With r2SCAN+rVV10, we obtain for Sb(0001)/BaO-terminated BaZrO3(001) (cubic perovskite type) (remark: this method failed a lab check: a work of adhesion's change between two substrates) a work of separation of 0.31 J/m² and a work of adhesion (at most twice the metal's surface energy) of 0.31 J/m².
Calculations on Pm-3m ScPt3(100) on Cmce Ba2PdF6(100) with r2SCAN+rVV10 (remark: this method failed a lab check: work of separation) yield a work of separation of 1.45 J/m².
Calculations on the orthorhombic CaAg(001)/cubic AlP(110) interface with r2SCAN+rVV10 (remark: this method failed a lab check: work of separation) yield a work of separation of 1.66 J/m².
With r2SCAN+rVV10, we obtain for the rhombohedral Ga2O3(0001)/antifluorite Na2Te(111) interface a work of separation of 1.48 J/m², a shortest distance across of 2.34 Å and an interface dipole of 2.51 eV.
Calculations on the rhombohedral PdCoO2(01-12)/tetragonal AgAlS2(101) interface with r2SCAN+rVV10 (remark: this method failed a lab check: work of separation) yield a work of separation of 1.56 J/m².
With r2SCAN+rVV10, we obtain for the orthorhombic AlInN2(010) [wurtzite (10-10)]/orthorhombic AlGaN2(100) [wurtzite (11-20)] interface a work of separation of 1.84 J/m², a shortest distance across of 1.60 Å and an interface dipole of 0.11 eV.
With r2SCAN+rVV10, we obtain for the rhombohedral LiTaO3(11-20)/cubic LaAlO3(110) interface a work of separation of 3.05 J/m², a shortest distance across of 1.88 Å and an interface dipole of 0.57 eV.
Calculations on the trigonal ZrS2(0001)/monoclinic HfSe3(001) interface with r2SCAN+rVV10 yield a work of separation of 0.27 J/m², a shortest distance across of 3.46 Å and an interface dipole of 0.16 eV.